formula & case & theory & remark & oxygen K-edge photoabsorption onset (defined by σ reaching 0.25 Mb) [eV] & E$_{centroid}$ (O K-edge XAS, 528–548 eV) [eV] & photon energy hν of the single maximum in the O K-edge photoabsorption cross-section [eV] \\
\hline
InGaZnO$_4$ with an amorphous structure & mean spectrum of 8 random O atoms, quenched sample no. 1, free of defects, convolved with a 1 eV broadening function, energies calibrated on the observed peak of ZnO & r2SCAN with half a core hole & such values missed their lab check; a learned potential made the glass & 531.93 & 538.78 & 537.0 \\